DFT results

bare Ru(0001), reaction HfCp(OMe)3 → C8H13HfO3* + H* (by C-H scission; HfCp(OMe)3 = (cyclopentadienyl)trimethoxohafnium), 1.01 nm² cell, gas at 10 Pa
functional: transition-state theory on optB88-vdW//r2SCAN+rVV10
remark: r2SCAN+rVV10 missed its lab check on sticking probabilities; crowded by its periodic images
Arrhenius E_a of the reaction from the adsorbed state at 250 °C: 0.49 eV
log10 of the surface reaction rate constant relative to the adsorbed state, k in s⁻¹, T = 250 °C: 8.2
log10 of the backward rate constant (s⁻¹) at 250 °C: 8.1
decadic logarithm of the reaction probability per incident molecule at 250 °C: 0.0

bare TiN(100), reaction Mo(NtBu)2(NMe2)2 → Mo(NtBu)2(NMe2)* + NMe2* (Mo(NtBu)2(NMe2)2 = bis(tert-butylimido)bis(dimethylamido)molybdenum) at a full inhibitor layer of butanethiol (bound by BuSH → C4H9S* + ½ H2; 5.6 per nm²), 1.78 nm² cell, gas at 10 Pa
functional: transition-state theory on rev-vdW-DF2//r2SCAN+rVV10
remark: not checked against measurements; a surface atom is drawn up, over an unknown barrier; from a constrained structure, not a true saddle; its electronic state is in doubt; the reference layer relaxed to a lower form; with estimated vibrations
Arrhenius E_a of the reaction from the adsorbed state at 250 °C: 6.42 eV
log10 of the surface reaction rate constant relative to the adsorbed state, k in s⁻¹, T = 250 °C: -53.3
decadic logarithm of the reaction probability per incident molecule at 250 °C: -69.2

clean W(110), reaction Mo(PhEt)2 → C16H19Mo* + H* (by C-H scission; Mo(PhEt)2 = bis(ethylbenzene)molybdenum) at a full inhibitor layer of butylphosphonic acid (bound by BuPO3H2 → PC4H10O3* + ½ H2; 5.4 per nm²), less one molecule per cell,, supercell area 1.48 nm², p_gas = 10 Pa
functional: transition-state theory on optB88-vdW//r2SCAN+rVV10
remark: not checked against measurements; an unconfirmed saddle; the reference layer relaxed to a lower form; with estimated vibrations
Arrhenius E_a of the reaction from the adsorbed state at 250 °C: 2.09 eV
log10 of the surface reaction rate constant relative to the adsorbed state, k in s⁻¹, T = 250 °C: -8.5
log10 of the backward rate constant (s⁻¹) at 250 °C: 9.3
decadic logarithm of the reaction probability per incident molecule at 250 °C: -20.0

amorphous SiO2 with 4.1 OH per nm², reaction O-H* + Ta(NMe2)5 → O-Ta(NMe2)4* + HNMe2 (Ta(NMe2)5 = pentakis(dimethylamido)tantalum) at a full inhibitor layer of acetic acid (bound by AcOH + OH* → C2H3O2* + H2O; 3.4 per nm²), less one molecule per cell,, 1.45 nm² cell, gas at 10 Pa
functional: transition-state theory on r2SCAN+rVV10
remark: not checked against measurements; from a constrained structure, not a true saddle; one patch of a glass that a learned potential made; the slab has a lower form; with estimated vibrations
Arrhenius E_a of the reaction from the adsorbed state at 250 °C: 0.21 eV
log10 of the first-order pre-exponential factor for reaction of the adsorbed species in s⁻¹ at 250 °C: 12.7
log10 of the surface reaction rate constant relative to the adsorbed state, k in s⁻¹, T = 250 °C: 10.8
decadic logarithm of the reaction probability per incident molecule at 250 °C: -4.4

amorphous HfO2 film surface with an areal OH density of 6.7/nm², reaction O-H* + HfCp(NMe2)3 → O-Hf(C5H5)(NMe2)2* + HNMe2 (HfCp(NMe2)3 = (cyclopentadienyl)tris(dimethylamido)hafnium) at a full inhibitor layer of 3-hexyne (bound by hexyne + H* → C6H11*; 2.5 per nm²), supercell area 1.19 nm², p_gas = 10 Pa
functional: transition-state theory on optB88-vdW//r2SCAN+rVV10
remark: not checked against measurements; a surface atom is drawn up, over an unknown barrier; an unconfirmed saddle; one patch of a glass that a learned potential made; with estimated vibrations
Arrhenius E_a of the reaction from the adsorbed state at 250 °C: 2.03 eV
log10 of the surface reaction rate constant relative to the adsorbed state, k in s⁻¹, T = 250 °C: -11.5
log10 of the backward rate constant (s⁻¹) at 250 °C: 6.8
decadic logarithm of the reaction probability per incident molecule at 250 °C: -21.9

amorphous Al2O3 with 7.2 OH per nm², reaction O-H* + SiHCl3 → O-SiHCl2* + HCl, 1.11 nm² cell, gas at 10 Pa
functional: transition-state theory on r2SCAN+rVV10
remark: this method missed its lab check on sticking probabilities; includes a surface proton's move; one patch of a glass that a learned potential made; other bonds change too; the slab has a lower form
Arrhenius E_a of the reaction from the adsorbed state at 250 °C: 0.11 eV
log10 of the first-order pre-exponential factor for reaction of the adsorbed species in s⁻¹ at 250 °C: 12.9
log10 of the surface reaction rate constant relative to the adsorbed state, k in s⁻¹, T = 250 °C: 11.9

clean Cu(111), reaction [C4H9S]* + Ta(NMe2)5 → NMe2* + [C4H9S]Ta(NMe2)4 (Ta(NMe2)5 = pentakis(dimethylamido)tantalum) at a full inhibitor layer of butanethiol (bound by BuSH → C4H9S* + ½ H2; 6.1 per nm²), supercell area 1.48 nm², p_gas = 10 Pa
functional: transition-state theory on rev-vdW-DF2//r2SCAN+rVV10
remark: not checked against measurements; a surface atom is drawn up, over an unknown barrier; an inhibitor lifts off the surface, over an unknown barrier; from a constrained structure, not a true saddle; includes a rearrangement of the surface; the top may be a constrained point on the way into the layer; with estimated vibrations
Arrhenius E_a of the reaction from the adsorbed state at 250 °C: 2.83 eV
log10 of the surface reaction rate constant relative to the adsorbed state, k in s⁻¹, T = 250 °C: -13.2
decadic logarithm of the reaction probability per incident molecule at 250 °C: -29.4

NH2/NH-terminated amorphous Si3N4 (4.3 NH2/nm², 4.3 NH/nm²), reaction N-H* + MoO2Br2 → N-MoO2Br* + HBr at a full inhibitor layer of acetic acid (bound by AcOH + NH2* → C2H3O2* + NH3; 4.3 per nm²), less one molecule per cell,, supercell area 1.16 nm², p_gas = 10 Pa
functional: transition-state theory on HSE06-D3(BJ)//r2SCAN+rVV10
remark: not checked against measurements; its edge-sharing tetrahedra may be unusually reactive; one patch of a glass that a learned potential made; the slab has a lower form; with estimated vibrations
Arrhenius E_a of the reaction from the adsorbed state at 400 °C: 1.32 eV
log10 of the surface reaction rate constant relative to the adsorbed state, k in s⁻¹, T = 400 °C: 3.4
log10 of the backward rate constant (s⁻¹) at 400 °C: 11.2
decadic logarithm of the reaction probability per incident molecule at 400 °C: -3.3

clean Mo(110), reaction IiPr → C9H15N2* + H* (by C-H scission; IiPr = 1,3-diisopropylimidazol-2-ylidene), supercell area 1.12 nm², p_gas = 10 Pa
functional: transition-state theory on rev-vdW-DF2//r2SCAN+rVV10
remark: this method missed its lab check on sticking probabilities
Arrhenius E_a of the reaction from the adsorbed state at 250 °C: 0.58 eV
log10 of the surface reaction rate constant relative to the adsorbed state, k in s⁻¹, T = 250 °C: 6.7
log10 of the backward rate constant (s⁻¹) at 250 °C: 2.6
decadic logarithm of the reaction probability per incident molecule at 250 °C: 0.0

hydroxylated rutile SnO2(110), with 4.7 terminal OH and 4.7 bridging OH per nm², reaction O-H* + SiMe3(NMe2) → O-SiMe3* + HNMe2 (SiMe3(NMe2) = (dimethylamino)trimethylsilane), supercell area 1.29 nm², p_gas = 10 Pa
functional: transition-state theory on r2SCAN+rVV10
remark: this method missed its lab check on sticking probabilities; a lower path may exist; a lower, reacted state exists; sensitive to the slab's thickness
Arrhenius E_a of the reaction from the adsorbed state at 250 °C: 0.80 eV
log10 of the first-order pre-exponential factor for reaction of the adsorbed species in s⁻¹ at 250 °C: 11.3
log10 of the surface reaction rate constant relative to the adsorbed state, k in s⁻¹, T = 250 °C: 3.6
log10 of the backward rate constant (s⁻¹) at 250 °C: 3.0
decadic logarithm of the reaction probability per incident molecule at 250 °C: -7.5

amorphous InGaZnO4 film surface with an areal OH density of 6.9/nm², reaction [C4H9S]* + MoO2Cl2 → Cl* + [C4H9S]MoO2Cl at a full inhibitor layer of butanethiol (bound by BuSH + OH* → C4H9S* + H2O; 5.2 per nm²), supercell area 1.16 nm², p_gas = 10 Pa
functional: transition-state theory on rev-vdW-DF2//r2SCAN+rVV10
remark: not checked against measurements; from a constrained structure, not a true saddle; one patch of a glass that a learned potential made; the slab has a lower form; the top may be a constrained point on the way into the layer; with estimated vibrations
Arrhenius E_a of the reaction from the adsorbed state at 400 °C: 0.50 eV
log10 of the surface reaction rate constant relative to the adsorbed state, k in s⁻¹, T = 400 °C: 8.4
log10 of the backward rate constant (s⁻¹) at 400 °C: 8.4
decadic logarithm of the reaction probability per incident molecule at 400 °C: -6.4

amorphous TiO2 with 4.1 OH per nm², reaction O-H* + TiCl4 → O-TiCl3* + HCl, 1.46 nm² cell, gas at 10 Pa
functional: transition-state theory on ωB97M-V//r2SCAN+rVV10
remark: r2SCAN+rVV10 missed its lab check on sticking probabilities; a higher saddle may lie on the way; one patch of a glass that a learned potential made; the adsorbed molecule has a nearly broken bond
Arrhenius E_a of the reaction from the adsorbed state at 250 °C: 0.47 eV
log10 of the surface reaction rate constant relative to the adsorbed state, k in s⁻¹, T = 250 °C: 8.6